DFT results

When a pair of hydrogen atoms in a single oxygen vacancy in a-InGaZnO$_4$ at a low density of 5.53 g/cm³ (averaged over sites) is calculated with hybrid DFT (HSE06) (remark: a learned potential made the glass; not checked against measurements), the lowest saddle-point energy relative to the initial site for one H hop between metals, q = 0 is 0.86 eV, the lowest energy barrier for two metal-bonded hydrogen atoms to combine into H$_2$ in a single hop (charge state 0) is 1.50 eV and the lowest single-step E$_a$ (2 M–H → M–H + O–H, q = 0) is 1.65 eV.
When O diffusion into the Ni/Si-terminated NiSi(111) surface (axes b < a < c, the most weakly bound atom of an adsorbed layer of 5.2 O atoms/nm² (4 per cell), with the others left on the surface, from its most stable site up to 2.15 Å deep to that 2.15 to 4.3 Å deep) is calculated with BEEF-vdW + harmonic transition-state theory on rescaled rev-vdW-DF2 geometries and vibrations (remark: not checked against measurements; the layer reconstructs the surface, and other reconstructions may be lower; a lower route may have been missed), the log10 k (k in s⁻¹) at 200 °C is -6.0, the log10 k (k in s⁻¹) at 300 °C is -2.6 and the log10 k (k in s⁻¹) at 400 °C is -0.2.
We ran transition-state theory on optB88-vdW//r2SCAN+rVV10 on the reaction [C6H6N]* + Ru(cymene)(chd) → [C6H6N]Ru(cymene)* + chd (Ru(cymene)(chd) = (1,3-cyclohexadiene)(p-cymene)ruthenium) at a full inhibitor layer of aniline (bound by aniline → C6H6N* + ½ H2; 1.9 per nm²) on Ru(0001) (clean surface) (at a gas pressure of 10 Pa, in a 1.57 nm² simulation cell) (remark: not checked against measurements; a spectator ligand has slipped on or left its metal; from a constrained structure, not a true saddle; with estimated vibrations) and found that its log10 of the site-normalised net rate (s⁻¹) at 150 °C, parallel reactions not considered is -12.7, its log10 of the site-normalised net rate (s⁻¹) at 250 °C, parallel reactions not considered is -10.7 and its log10 of the site-normalised net rate (s⁻¹) at 350 °C, parallel reactions not considered is -9.4.
We ran scalar-relativistic r2SCAN on the isolated neutral K–Zn diatomic system (lowest of the calculated electronic states) and found that its energy of the next electron configuration found above the lowest at 0.4 Å separation is 0.69 eV, its energy of the next electron configuration found above the lowest at 0.5 Å separation is 0.37 eV, its energy of the next electron configuration found above the lowest at 0.6 Å separation is 0.85 eV, its energy of the next electron configuration found above the lowest at 1.2 Å separation is 0.98 eV, its energy of the next electron configuration found above the lowest at 1.3 Å separation is 0.87 eV and its energy of the next electron configuration found above the lowest at 1.4 Å separation is 0.77 eV.
When a Zn atom (with a share of the trapped electrons; neighbours O at 1.95 and 1.96 Å; nearest metal Zn at 2.59 Å; 1.35 Å from the defect) at an O vacancy (charge 0; the missing O was bonded to 1 In and 3 Zn; nearest metals Zn at 1.4 Å, Zn at 1.8 Å, Zn at 1.9 Å, In at 2.3 Å and Zn at 3.0 Å) in amorphous In-Zn oxide (In:Zn = 1:1) is calculated with DFT (r2SCAN) (remark: not checked against measurements; a learned potential made the glass; with the core hole its sign may differ), the Zn 1s binding energy shift in the initial-state approximation, relative to the Zn mean in the pristine film is 1.20 eV and the initial-state Zn 1s core-level binding energy shift relative to the same atom in the defect-free structure is 1.37 eV.
When the reaction NH3* + O* → NH2* + OH* on Al-terminated γ-TiAl(110) is calculated with harmonic transition-state theory on rev-vdW-DF2 (remark: this method missed its lab check on barriers; the surface itself rearranges; a lower minimum lies just before the saddle), the log10 of the forward rate coefficient in s⁻¹ per surface site at 200 °C, for unit coverages of the reactants is -0.5, the log10 of the forward rate coefficient in s⁻¹ per surface site at 300 °C, for unit coverages of the reactants is 1.6 and the log10 of the forward rate coefficient in s⁻¹ per surface site at 400 °C, for unit coverages of the reactants is 3.2.
We ran r2SCAN + Boltzmann transport with a constant mean free path on YPd$_2$Ge (Pnma, #62) (crystal structure from r²SCAN, lattice constants ordered c < b < a) (remark: this method missed its lab check; the bands' parts of the mean Hall coefficient nearly cancel, so unequal scattering could change even its sign; so anisotropic that a polycrystal's value can lie far from the mean) and found that its Hall carrier concentration n$_H$ at 295 K (from the magnitude of the mean R$_H$) is 1.85 ×10²² cm⁻³ and its Hall mobility μ$_H$ at 295 K per nanometer of mean free path is 1.05 cm²/Vs.
We ran ωB97M-V/SMD//B3LYP-D4 on the intermediate in the aqueous cleavage of the Si-O bond of SiF-O at a corner of the cage Si4O6, whose other corners bear H (a cluster model of SiO2) by HF with H3O⁺ (3 further explicit waters, etchant at 1 mol/L, its parts already together, associative path; at this point: adduct) and found that its Wiberg bond index (WBI) for the Si-O bond to the departing group is 0.48, its charge of the central Si in Knizia's intrinsic atomic orbital scheme is 1.96 e and its charge of the departing O atom in the intrinsic atomic orbital basis is -0.98 e.